compound  space group  system  method  result
intermetallic Ti₃Pd₄  I4/mmm, tetragonal  -  r²SCAN  spin polarization of the current (negative for minority spin) 0.00 %; minimum plasma frequency over all directions 2.47 eV; largest principal plasma frequency 3.77 eV; ρλ product 13.5 10⁻¹⁶ Ω m²; resistivity × electron MFP, best axis 10.8 10⁻¹⁶ Ω m²; ρ × λ (worst-case axis) 26.2 10⁻¹⁶ Ω m²
silver vanadium oxide AgV₂O₆  P-1, triclinic  (01-1) face  r²SCAN  surface energy 0.50 J/m²
Ti5Ru3  P4/mmm  (104) surface  r²SCAN  surface energy 2.50 J/m²
gallium bismuth antimonide Ga₂BiSb  I-42d, tetragonal  -  r²SCAN+rVV10  volumetric mass density 6.52 g cm⁻³; energy relative to the most stable decomposition products 6 meV/atom; energy of cohesion 2.95 eV/atom; N(EF) 0.00 per eV per atom